Simulation summary

aqueous Si(OSiH3)F2-OSiH3 + HF2⁻ reaction (Si–O cleavage, SiO2 cluster model), 3 additional explicit waters, etchant concentration 1 mol/L, associative mechanism, alternative to the lowest-energy path located by ωB97M-V/SMD//B3LYP-D4 (remark: this method missed its lab check) -> Gibbs free energy barrier at 25 °C (largest rise from the reactants or any preceding minimum) 24.2 kJ/mol
aqueous reaction of H3PO4 with Si(NH2)(OH)2–NH2 (a molecular model of silicon nitride) to cleave the Si–N linkage, 3 additional explicit waters, etchant concentration 1 mol/L, associative mechanism, alternative to the lowest-energy path located by ωB97M-V/C-PCM//B3LYP-D4 (remark: this method missed its lab check; ωB97M-V's Si-N barriers are far below those from measured etch rates) -> Gibbs free energy barrier at 25 °C (largest rise from the reactants or any preceding minimum) 30.1 kJ/mol
aqueous cleavage of the P-O bond of [PH(O)2-OCH2CH3]⁻ by OH⁻, associative attack at 1 molar etchant, with 3 more water molecules included explicitly by LC-ωPBE-D3(BJ)/SMD//B3LYP-D4 (remark: this method missed its lab check; continuum solvation is poor at so high a charge) -> Gibbs free energy barrier at 25 °C (largest rise from the reactants or any preceding minimum) 125.5 kJ/mol, log10 of the per-bond transition state theory rate in s⁻¹ at 25 °C in 1 M etchant -9.2
aqueous cleavage of the Ge-O bond of GeH3-OH by H2O2 (keeping its O-O bond), 3 additional explicit waters, etchant concentration 1 mol/L, associative mechanism, alternative to the lowest-energy path located by DLPNO-CCSD(T)/CBS//B3LYP-D4 plus ωB97M-V/SMD solvation (remark: this method missed its lab check; rough, as a constrained structure stands in for a saddle) -> Gibbs free energy barrier at 25 °C (largest rise from the reactants or any preceding minimum) 112.1 kJ/mol
Si–N scission by OH⁻(aq) in SiH2(NH2)-NHSiH3 (H-rich nitride/polysilazane cluster model), 3 additional explicit waters, etchant concentration 1 mol/L, associative mechanism, alternative to the lowest-energy path located by r2SCAN-D4/SMD//B3LYP-D4 (remark: this method missed its lab check; ωB97M-V's Si-N barriers are far below those from measured etch rates) -> Gibbs free energy barrier at 25 °C (largest rise from the reactants or any preceding minimum) 44.0 kJ/mol
aqueous Ge–H oxidation of germanium, modeled as a GeH(GeH3)F-H cluster, with peracetic acid as the oxidant, with 3 extra water molecules treated explicitly, 1 mol L⁻¹ etchant, oxidation via a multistep mechanism by LC-ωPBE-D3(BJ)/SMD//B3LYP-D4 (remark: this method missed its lab check; B3LYP-D4 and ωB97M-V disagree, so the saddle may be misplaced; ωB97M-V's barriers for Ge and SiGe are far above those from measured etch rates) -> Gibbs free energy barrier at 25 °C (largest rise from the reactants or any preceding minimum) 156.2 kJ/mol, log10 of the per-bond transition state theory rate in s⁻¹ at 25 °C in 1 M etchant -14.6
Si-Si bond cleavage in Si(OH)3-SiH3 (a cluster model of silicon) by HF2⁻ in aqueous solution, associative attack at 1 molar etchant, with 6 more water molecules included explicitly by ωB97M-V/C-PCM//B3LYP-D4 (remark: this method missed its lab check) -> Gibbs free energy barrier at 25 °C (largest rise from the reactants or any preceding minimum) 65.2 kJ/mol, log10 of the per-bond transition state theory rate in s⁻¹ at 25 °C in 1 M etchant 1.4
the aqueous cleavage of the Hf-O bond of Hf(OH)3-OZr(OH)3 (a cluster model of doped or mixed HfO2) by F⁻, 3 further explicit waters, etchant at 1 mol/L, a path on which the metal first binds the new group by r2SCAN-D4/SMD//B3LYP-D4 (remark: this method missed its lab check; the metal has fewer neighbors than in many solids, so may react far more easily than its film; the metal may hold too few waters; ωB97M-V's barriers on metals are below measured ones; forms with a further bridge, which can be much lower, were left out) -> Gibbs free energy barrier at 25 °C (largest rise from the reactants or any preceding minimum) 56.9 kJ/mol, log10 of the per-bond transition state theory rate in s⁻¹ at 25 °C in 1 M etchant 2.8
Si–Si bond oxidation by H2O2 in the presence of NH3 in water (Si(OH)3-SiH3 cluster model of Si), 3 more explicit waters, c(etchant) = 1 mol/L, etchant preassembled, oxidation in multiple steps by ωB97M-V/C-PCM//B3LYP-D4 (remark: this method missed its lab check) -> Gibbs free energy barrier at 25 °C (largest rise from the reactants or any preceding minimum) 55.0 kJ/mol, log10 of the Eyring rate constant per bond (s⁻¹) at 25 °C and 1 M preassociated etchant 3.2
reaction in which peracetic acid oxidizes the Ge–Si bond of the SiGe model cluster Ge(OH)3–SiH3 in water, microsolvated by 3 additional waters, etchant at 1 mol L⁻¹, alternative to the lowest-energy path found, oxidation in a single step by ωB97M-V/SMD//B3LYP-D4 (remark: this method missed its lab check; ωB97M-V's barriers for Ge and SiGe are far above those from measured etch rates) -> Gibbs free energy barrier at 25 °C (largest rise from the reactants or any preceding minimum) 83.4 kJ/mol
oxidation of the Ge–Ge bond in the germanium cluster model GeH2(OH)–GeH3 by peracetic acid in aqueous solution, with 3 extra water molecules treated explicitly, 1 mol L⁻¹ etchant, oxidation via a multistep mechanism by PBE0-D3(BJ)/SMD//B3LYP-D4 (remark: this method missed its lab check; B3LYP-D4 and ωB97M-V disagree, so the saddle may be misplaced; ωB97M-V's barriers for Ge and SiGe are far above those from measured etch rates) -> Gibbs free energy barrier at 25 °C (largest rise from the reactants or any preceding minimum) 91.4 kJ/mol, log10 of the per-bond transition state theory rate in s⁻¹ at 25 °C in 1 M etchant -3.2
aqueous cleavage of the Ge-S bond of Ge(OH)3-SGeH3 (a cluster model of sulfur-passivated germanium) by water, neat H₂O, associative path, 3 added explicit H₂O by ωB97M-V/C-PCM//B3LYP-D4 (remark: this method missed its lab check) -> Gibbs free energy barrier at 25 °C (largest rise from the reactants or any preceding minimum) 93.1 kJ/mol, log10 of the pseudo-first-order Eyring rate constant per bond in s⁻¹ at 25 °C in pure water -3.5
Si-Si bond cleavage in Si(SiH3)(OH)F-SiH3 (a cluster model of silicon) by OH⁻ in aqueous solution, associative attack at 1 molar etchant, with 3 more water molecules included explicitly by r2SCAN-D4/SMD//B3LYP-D4 (remark: this method missed its lab check) -> Gibbs free energy barrier at 25 °C (largest rise from the reactants or any preceding minimum) 38.8 kJ/mol, log10 of the per-bond transition state theory rate in s⁻¹ at 25 °C in 1 M etchant 6.0
the aqueous cleavage of the Y-O bond of YCl2(H2O)-OY(OH)2(H2O) (a cluster model of Y2O3) by HF, 3 further explicit waters, etchant at 1 mol/L, a path on which the metal first binds the new group by LC-ωPBE-D3(BJ)/SMD//B3LYP-D4 (remark: this method missed its lab check; the metal has fewer neighbors than in many solids, so may react far more easily than its film; the metal may hold too few waters; ωB97M-V's barriers on metals are below measured ones; forms with a further bridge, which can be much lower, were left out) -> Gibbs free energy barrier at 25 °C (largest rise from the reactants or any preceding minimum) 41.2 kJ/mol, log10 of the per-bond transition state theory rate in s⁻¹ at 25 °C in 1 M etchant 5.6
wet-etch step in which HF in water breaks the Sn-O bond of the SnO2 cluster model Sn(OH)3-OSn(OH)3, 2 additional explicit waters, etchant concentration 1 mol L⁻¹, via initial coordination of the entering ligand to the metal, not the lowest route located by PBE0-D3(BJ)/SMD//B3LYP-D4 (remark: this method missed its lab check; the metal has fewer neighbors than in many solids, so may react far more easily than its film; the metal may hold too few waters; ωB97M-V's barriers on metals are below measured ones; forms with a further bridge, which can be much lower, were left out) -> Gibbs free energy barrier at 25 °C (largest rise from the reactants or any preceding minimum) 39.5 kJ/mol
aqueous cleavage of the Si-O bond of SiH-O at a corner of the cage Si4O6, whose other corners bear H (a cluster model of hydrogen silsesquioxane) by acid hydrolysis with H3O⁺, associative attack at 1 molar etchant, with 3 more water molecules included explicitly by ωB97M-V/C-PCM//B3LYP-D4 (remark: this method missed its lab check; probably too high, as the hydronium must stay beside the bond) -> Gibbs free energy barrier at 25 °C (largest rise from the reactants or any preceding minimum) 72.6 kJ/mol, log10 of the per-bond transition state theory rate in s⁻¹ at 25 °C in 1 M etchant 0.1
aqueous cleavage of the Si-H bond of Si(SiH3)3-H (a cluster model of silicon) by HF2⁻ with NH4⁺, associative route in 1 M pre-associated etchant with 3 extra explicit solvent waters by PBE0-D3(BJ)/SMD//B3LYP-D4 (remark: this method missed its lab check) -> Gibbs free energy barrier at 25 °C (largest rise from the reactants or any preceding minimum) 87.2 kJ/mol, log10 of the Eyring rate constant per bond (s⁻¹) at 25 °C and 1 M preassociated etchant -2.5
the aqueous cleavage of the Si-Cl bond of SiCl(OH)2-Cl by HF, 3 further explicit waters, etchant at 1 mol/L, associative path by LC-ωPBE-D3(BJ)/SMD//B3LYP-D4 (remark: this method missed its lab check) -> Gibbs free energy barrier at 25 °C (largest rise from the reactants or any preceding minimum) 46.9 kJ/mol, log10 of the per-bond transition state theory rate in s⁻¹ at 25 °C in 1 M etchant 4.6
aqueous Si(OH)F2-OSi(OH)3 + HF + H3O⁺ reaction (Si–O cleavage, SiO2 cluster model), associative route in 1 M pre-associated etchant with 3 extra explicit solvent waters by PBE0-D3(BJ)/SMD//B3LYP-D4 (remark: this method missed its lab check) -> Gibbs free energy barrier at 25 °C (largest rise from the reactants or any preceding minimum) 44.2 kJ/mol, log10 of the Eyring rate constant per bond (s⁻¹) at 25 °C and 1 M preassociated etchant 5.0
NH3-promoted aqueous-phase hydrolysis of the Si-O linkage in the Si(OSiH3)(OH)2-OSiH3 cluster representing SiO2, associative attack at 1 molar etchant, with 3 more water molecules included explicitly by ωB97M-V/SMD//B3LYP-D4 (remark: this method missed its lab check) -> Gibbs free energy barrier at 25 °C (largest rise from the reactants or any preceding minimum) 67.5 kJ/mol, log10 of the per-bond transition state theory rate in s⁻¹ at 25 °C in 1 M etchant 1.0, common logarithm of the per-bond second-order rate constant k_2 in L mol⁻¹ s⁻¹ (Eyring theory, 25 °C, infinite dilution) 1.0
aqueous SiF3-OSi(OH)3 + H2F3⁻ reaction (Si–O cleavage, SiO2 cluster model), associative attack at 1 molar etchant, with 3 more water molecules included explicitly by PBE0-D3(BJ)/SMD//B3LYP-D4 (remark: this method missed its lab check) -> Gibbs free energy barrier at 25 °C (largest rise from the reactants or any preceding minimum) 27.1 kJ/mol, log10 of the per-bond transition state theory rate in s⁻¹ at 25 °C in 1 M etchant 8.0
aqueous Si(CH2SiH3)(OH)2-NHSiH3 + OH⁻ reaction (Si–N cleavage, SiCN cluster model), 3 additional explicit waters, etchant concentration 1 mol/L, associative mechanism, alternative to the lowest-energy path located by ωB97M-V/C-PCM//B3LYP-D4 (remark: this method missed its lab check; ωB97M-V's Si-N barriers are far below those from measured etch rates) -> Gibbs free energy barrier at 25 °C (largest rise from the reactants or any preceding minimum) 74.8 kJ/mol
the aqueous cleavage of the Si-Si bond of Si(OH)F-Si on an edge of a ten-atom cage cut from silicon and capped with H, as on a (100) face (a cluster model of silicon) by HF2⁻, 3 further explicit waters, etchant at 1 mol/L, associative path by LC-ωPBE-D3(BJ)/SMD//B3LYP-D4 (remark: this method missed its lab check) -> Gibbs free energy barrier at 25 °C (largest rise from the reactants or any preceding minimum) 58.0 kJ/mol, log10 of the per-bond transition state theory rate in s⁻¹ at 25 °C in 1 M etchant 2.6
aqueous Y(OH)F(H2O)-OY(OH)2(H2O) + F⁻ reaction (Y–O cleavage, Y2O3 cluster model), 3 additional explicit waters, etchant concentration 1 mol L⁻¹, via initial coordination of the entering ligand to the metal, not the lowest route located by r2SCAN-D4/SMD//B3LYP-D4 (remark: this method missed its lab check; the metal has fewer neighbors than in many solids, so may react far more easily than its film; the metal may hold too few waters; ωB97M-V's barriers on metals are below measured ones; forms with a further bridge, which can be much lower, were left out) -> Gibbs free energy barrier at 25 °C (largest rise from the reactants or any preceding minimum) 44.7 kJ/mol
aqueous oxidation of the Si-Si bond of SiH2(OH)-Si(SiH3)2GeH3 (a cluster model of SiGe) by HO2⁻, with 3 extra water molecules treated explicitly, 1 mol L⁻¹ etchant, oxidation via a multistep mechanism by ωB97M-V/SMD//B3LYP-D4 (remark: this method missed its lab check) -> Gibbs free energy barrier at 25 °C (largest rise from the reactants or any preceding minimum) 24.2 kJ/mol, log10 of the per-bond transition state theory rate in s⁻¹ at 25 °C in 1 M etchant 8.6, common logarithm of the per-bond second-order rate constant k_2 in L mol⁻¹ s⁻¹ (Eyring theory, 25 °C, infinite dilution) 9.9
reaction of the SiO2 model cluster Si(OSiH3)2(OH)-OSiH3 with HF2⁻ and NH4⁺ in water that breaks the Si–O bond, associative route in 1 M pre-associated etchant with 3 extra explicit solvent waters by LC-ωPBE-D3(BJ)/SMD//B3LYP-D4 (remark: this method missed its lab check) -> Gibbs free energy barrier at 25 °C (largest rise from the reactants or any preceding minimum) 61.0 kJ/mol, log10 of the Eyring rate constant per bond (s⁻¹) at 25 °C and 1 M preassociated etchant 2.1
Si–O bond cleavage by aqueous F⁻ in the low-k organosilicate cluster model Si(CH3)(OH)2-OSiH3, associative attack at 1 molar etchant, with 3 more water molecules included explicitly by ωB97M-V/C-PCM//B3LYP-D4 (remark: this method missed its lab check) -> Gibbs free energy barrier at 25 °C (largest rise from the reactants or any preceding minimum) 60.1 kJ/mol, log10 of the per-bond transition state theory rate in s⁻¹ at 25 °C in 1 M etchant 2.3
water-induced Si–Si bond scission in the SiHF2-SiH3 cluster model of silicon in aqueous solution, neat H₂O, associative path, 3 added explicit H₂O by ωB97M-V/C-PCM//B3LYP-D4 (remark: this method missed its lab check) -> Gibbs free energy barrier at 25 °C (largest rise from the reactants or any preceding minimum) 97.3 kJ/mol, log10 of the pseudo-first-order Eyring rate constant per bond in s⁻¹ at 25 °C in pure water -4.2
aqueous cleavage of the In-O bond of In(OH)2(H2O)-OSn(OH)3 (a cluster model of an oxide of In, Ga, Zn or Sn, such as IGZO or ITO) by water, hydrolysis pathway, in pure water, 3 extra water molecules treated explicitly by PBE0-D3(BJ)/SMD//B3LYP-D4 (remark: this method missed its lab check; the metal has fewer neighbors than in many solids, so may react far more easily than its film; the metal may hold too few waters; ωB97M-V's barriers on metals are below measured ones; forms with a further bridge, which can be much lower, were left out) -> Gibbs free energy barrier at 25 °C (largest rise from the reactants or any preceding minimum) 29.6 kJ/mol, log10 of the pseudo-first-order Eyring rate constant per bond in s⁻¹ at 25 °C in pure water 7.6
hydrolytic Si–Si scission of SiH2(OH)-Si(SiH3)2GeH3, a cluster model for SiGe, in water, +3 explicit H2O, pure H2O, direct, no adduct by LC-ωPBE-D3(BJ)/SMD//B3LYP-D4 (remark: this method missed its lab check) -> Gibbs free energy barrier at 25 °C (largest rise from the reactants or any preceding minimum) 88.9 kJ/mol, log10 of the pseudo-first-order Eyring rate constant per bond in s⁻¹ at 25 °C in pure water -2.8
HF2⁻-induced rupture of the Si–O linkage of Si(OH)3-OH in aqueous medium, 1 further explicit water, etchant at 1 mol/L, associative path by LC-ωPBE-D3(BJ)/SMD//B3LYP-D4 (remark: this method missed its lab check; with so few waters the separated reactants lie too high, so the etchant seems too reactive) -> Gibbs free energy barrier at 25 °C (largest rise from the reactants or any preceding minimum) 44.0 kJ/mol, log10 of the per-bond transition state theory rate in s⁻¹ at 25 °C in 1 M etchant 5.1
the aqueous cleavage of the Si-N bond of Si(NH2)2F-NHSiH3 (a cluster model of silicon nitride) by OH⁻, 3 further explicit waters, etchant at 1 mol/L, associative path by ωB97M-V/C-PCM//B3LYP-D4 (remark: this method missed its lab check; ωB97M-V's Si-N barriers are far below those from measured etch rates) -> Gibbs free energy barrier at 25 °C (largest rise from the reactants or any preceding minimum) 50.8 kJ/mol, log10 of the per-bond transition state theory rate in s⁻¹ at 25 °C in 1 M etchant 3.9